Computed values

Ba2CuN2 in I4/mmm, neutral B interstitial, 25-atom cell, from the pure elements | r2SCAN | defect formation enthalpy ΔH_f: -2.96 eV
Mo-Rh-Pt compound MoRhPt in I4mm, neutral rhodium-on-platinum antisite (Rh_Pt), relative to the pure elements, supercell of 27 atoms | PBEsol | defect formation enthalpy ΔH_f: 0.24 eV